First-principles data

Formula; Symmetry; Method; Result
TiPtZn intermetallic; #63; r²SCAN; "interband ε2 (3 eV) 12; interband ε2 (5 eV) 13"
O₂TeV; #12; r2SCAN+U+rVV10; "electrons per atom (filled shells, Te 5p) 3.7; band centre from the Fermi level (filled shells, Te 5p) -2.81 eV"
Hg3ZrSe2Cl6; P21/c; r2SCAN+rVV10 shifted to the HSE06 gap; "refractive index at long wavelengths 2.20; electronic permittivity 4.84; refractive index at 589 nm 2.30; birefringence at long wavelengths 0.109; birefringence at 589 nm 0.129; Abbe number 15"
K3CuO3; P-1; r²SCAN; formation energy -1.23 eV per atom
B₄F₂H₅NaO₈; #2; r²SCAN; electron effective mass 0.60 electron masses
lithium calcium molybdenum oxide Li₃Ca₂MoO₆; #12; HSE06; sizes of the largest moments within atomic spheres (Mo) 0.53 μB
Ag₈Al₃ intermetallic; #12; r²SCAN; "mean Bader basin volume (Ag) 18.4 Å³; mean Bader basin volume (Al) 11.7 Å³"
Ba2MgMo4O10(SeO3)4; P1; r2SCAN+U; "nearest neighbours (Se–O) 1.69 Å; nearest neighbours (Mo–O) 1.70 Å; nearest neighbours (Mg–O) 1.90 Å; nearest neighbours (Ba–O) 2.63 Å"
AsCa₂Pt₄Si₃; #115; r²SCAN; "permittivity at 633 nm (ε1) -8.5; permittivity at 633 nm (ε2) 13"
CrNi₉Sn₂ intermetallic; #123; r²SCAN; site moments (Cr) 2.32 μB
Pd₈InBi₂ intermetallic; #71; r²SCAN; "electrons per atom (filled shells, Bi 6s) 1.7; band centre from the Fermi level (filled shells, Bi 6s) -11.47 eV; electrons per atom (filled shells, Bi 6p) 3.1; band centre from the Fermi level (filled shells, Bi 6p) -4.01 eV"
tantalum vanadium phosphide TaVP; #189; r²SCAN; "mean Bader basin volume (Ta) 14.2 Å³; mean Bader basin volume (V) 10.1 Å³; mean Bader basin volume (P) 16.8 Å³"